First-principles data

Task: estimate the CCSD(T)//ωB97X-D3(BJ) result for the gas-phase ion-pair formation e⁻ + SnCl2(NMe2) → SnCl(NMe2)⁺ + Cl⁻ + e⁻ (remark: not checked against measurements; a structure keeps a stray imaginary mode).
Answer: thermodynamic energy threshold E_thr at 0 K 6.55 eV

Task: estimate the ωB97M-V//ωB97X-D3(BJ) result for the gas-phase dissociative electron attachment e⁻ + Nb(tBu)F4 → Nb(tBu)F3⁻ + F (remark: not checked against measurements; a ground state's spin is unsure).
Answer: thermodynamic energy threshold E_thr at 0 K 4.30 eV

Task: estimate the ωB97M-V//ωB97X-D3(BJ) result for the gas-phase dissociative electron attachment e⁻ + V(NtBu)F3 → VF3⁻ + NtBu (remark: not checked against measurements).
Answer: thermodynamic energy threshold E_thr at 0 K 1.56 eV

Q: What does B2GP-PLYP-D3(BJ)//ωB97X-D3(BJ) give for the gas-phase dissociative ionization e⁻ + Hf(NMe2)3(SMe) → Hf(NMe2)3 + SMe⁺ (rearranged) + 2 e⁻ (remark: not checked against measurements)?
A: The thermodynamic energy threshold E_thr at 0 K is 12.09 eV.

Q: What does PBE0-D3(BJ)//ωB97X-D3(BJ) give for the gas-phase ion-pair formation e⁻ + Mn(OH)(hfac) → Mn(OH)⁺ + hfac⁻ + e⁻ (hfac: hexafluoroacetylacetonato) (remark: not checked against measurements)?
A: The thermodynamic energy threshold E_thr at 0 K is 8.10 eV.

Q: What does CCSD(T)//ωB97X-D3(BJ) give for the gas-phase dissociative ionization e⁻ + GaMe3(NCMe) → GaMe2(NCMe)⁺ + CH3 + 2 e⁻ (NCMe: acetonitrile) (remark: not checked against measurements)?
A: The thermodynamic energy threshold E_thr at 0 K is 8.04 eV.

Task: estimate the B2GP-PLYP-D3(BJ)//ωB97X-D3(BJ) result for the gas-phase dissociative electron attachment e⁻ + MnCp(CO)2(NCMe) → Mn(CO)2(NCMe) + Cp⁻ (NCMe: acetonitrile) (remark: not checked against measurements; the double hybrid and the other functionals disagree).
Answer: thermodynamic energy threshold E_thr at 0 K 3.76 eV

Task: estimate the r2SCAN-D4//ωB97X-D3(BJ) result for the gas-phase dissociative ionization e⁻ + SiI(NMe2) → SiI + NMe2⁺ (rearranged) + 2 e⁻ (remark: not checked against measurements).
Answer: thermodynamic energy threshold E_thr at 0 K 9.65 eV